When C24H24N10O8Zn (P-1) is calculated with r2SCAN+rVV10, the effective mass of electrons is 1.60 m_e.